Computed values

At the r2SCAN+D3(BJ) level, Hg substituting for Na in Na2AgP [Cmcm] (1 in 16) shows a substitution energy of 1.6 eV.
At the DFT (r2SCAN) level, a neutral missing Co atom (VCo) (site 2 of 3) in RuCo3La2Ge4 [P-4m2] (30-atom host supercell) shows a mean radial shift ⟨Δr⟩ of the defect's first neighbours (negative if inward) of -0.102 angstrom and a largest displacement magnitude among host-lattice atoms of 0.118 angstrom.
At the MACE-MPA-0 (machine-learned potential) level, Sn2In6Mg(11-20) [P-3m1] (d_slab = 7.8 Å) shows a surface energy per unit area of 0.3 J/m².
According to rVV10, ReLi2Br6 [P-31m] (remark: not the ground state; doubtful) has a m_e* of 2.18 m_0.
According to DFT (r2SCAN), Al2In4P3As3 [P3m1] has an a-axis length of 4.145 angstrom and a lattice parameter c of 20.33 angstrom.
At the DFT (PBEsol) level, an As atom occupying a S lattice site (AsS) (site 2 of 6) in Cd4Mg3S6Se [Cm] (1 of 12 replaced) (remark: doubtful: it relaxed to a cell whose proportions differ from the given one's by over 8%) shows a total spin moment per cell of 1 μ_B and a maximum spin magnetic moment on a single atom of 0.387 μ_B.
According to r2SCAN-L, an Ag atom occupying an Ir lattice site (AgIr) (site 1 of 3) in RhIr4La2Ge3 [C222] (1 of 12 replaced) has a DOS within ~0.4 eV of E_F of 0.637 states/eV per atom.
According to PET-MAD-S 1.6 (machine-learned potential), Cu4P4As3N5 [P1] has an atomic volume of 14 Å³ per atom.
At the DFT (PBEsol) level, Ti2Cr2C3 [C2/m] shows a lowest zone-center optical phonon frequency (negative if imaginary) of 217.4 cm⁻¹.
According to hybrid DFT (HSE06), Se8Te3O [C2] has a theoretical band gap of 1.0 eV.
At the DFT (PBEsol) level, a neutral H interstitial defect (H_i) in Fe2MnScC [P4/mmm] (40-atom host supercell) shows a largest displacement magnitude among host-lattice atoms of 0.107 angstrom.
At the HSEsol level, a 2D sheet of GaInTe2 [P3m1] (2L) (remark: doubtful: this k-mesh is coarse for a metal) shows a CBM depth below vacuum of 3.9 eV.
At the hybrid DFT (HSE06) level, an In atom occupying a Ga lattice site (InGa) (site 2 of 2) in Al3Ga2BAs6 [Pm] (1 of 4 replaced) (remark: doubtful: it includes the strain energy of another functional's geometry) shows a substitution energy of 0.5 eV.
At the hybrid DFT (HSE06) level, MgCa4Se5 [R-3m] shows a theoretical maximum bandgap in the neighbourhood of the Fermi energy of 3.030 eV and a theoretical E_LUMO − E_HOMO of 3.030 eV.
According to r2SCAN+SOC, Nb4N5(110) [I4/m] (d_slab = 14.5 Å) has a DOS within ~0.2 eV of E_F of 0.178 states/eV per atom.
According to r2SCAN+rVV10, a 2D sheet of ReWS4 [Pmmn] (1L nanosheet) has a cleavage energy E_cl of 0.4 J/m².